| Formula | Case | Theory | Remark | Substrate work function before coating [eV] |
|---|---|---|---|---|
| clean Ir(111) | ordered monolayer of the thiol C12H10S (R-SH → RS* + ½ H2, R = biphenyl-4-yl), Γ = 4.49 molecules nm⁻², 2/cell | BEEF-vdW on rev-vdW-DF2 geometries | not checked against measurements | 5.72 |